DFT results

| Formula | Space group | Case | Theory | Remark | Result |
|---|---|---|---|---|---|
| In3BN4 | P63mc, hexagonal | - | PET-OMAD-S (machine-learned potential) | - | elastic stiffness constant C44 67.11 GPa; ν_VRH 0.302 |
| SrAgZnSi2(100) surface | I-4m2, tetragonal | slab thickness = 4.3 Å | HSE06 | doubtful: it includes the strain energy of another functional's geometry | surface energy σ 0.95 J/m² |
| Hf2SSe3 | - | neutral hafnium vacancy (VHf) (site 3 of 3) in a sheet, periodic cell with 36 atoms | HSE12 | doubtful | VBM depth below vacuum 6.31 eV |
| Pd10ZnAg | C2/m, monoclinic | - | PBEsol | - | longitudinal acoustic velocity (polycrystalline average) 4.718 km/s; polycrystalline transverse sound velocity 2.140 km/s; θ_D from elastic constants 294.0 K |
| AgGaTe2 (silver gallium telluride) | R3m, rhombohedral | sulfur on the tellurium site (STe) (next to 1 Ag and 3 Ga), substituted fraction x = 1/14 | revTPSS | doubtful: it includes the strain energy of another functional's geometry | energy of substitution 0.06 eV |
| Sr2In2Al | C2/m, monoclinic | - | MACE-MPA-0 (machine-learned potential) | - | wavenumber of the lowest-lying optical phonon at the Brillouin zone centre (negative if imaginary) 48.14 1/cm |
| Ba2Sr2Ca3 | R-3m, rhombohedral | - | r²SCAN+SOC | - | DOS within ~0.4 eV of E_F 1.392 states/eV per atom |
| AuCu3(100) surface | I4/mmm, tetragonal | slab thickness = 7.4 Å | r2SCAN | - | surface energy σ 1.53 J/m² |
| B3 zinc oxide | - | bromine on the oxygen site (BrO), substituted fraction x = 1/16 | PBEsol | doubtful | energy of substitution 2.58 eV |
| Sc3RhGa2 | P4/mmm | neutral Ga vacancy, 24-atom cell | r2SCAN | doubtful: the result may have an error that comes from the set-up or the analysis | mean radial shift ⟨Δr⟩ of the defect's first neighbours (negative if inward) -0.030 angstrom |
| Hf4MnFe3(110) surface | P4/mmm, tetragonal | slab thickness = 4.4 Å | PBEsol | - | electron work function 4.05 eV |
| Pt2FeNi2Si2 | C2/m, monoclinic | - | PBEsol | - | E_f -0.49 eV atom⁻¹ |
| La2Ag2O5 | C2/m, monoclinic | - | AM05 | - | DOS within ~0.2 eV of E_F 0.315 states/eV per atom |
| YScSe2(11-20) surface | R3m, rhombohedral | slab thickness = 9.6 Å | BEEF-vdW | - | electron work function 3.46 eV |
| LaYAuZn | P4mm | (110) surface, 10.2 Å film | HSE06 | - | DOS within ~0.2 eV of E_F 0.617 states/eV per atom |
| YbIn | Pm-3m | neutral He interstitial, 32-atom cell | SG4 | doubtful | DOS within ~0.4 eV of E_F 0.453 states/eV per atom |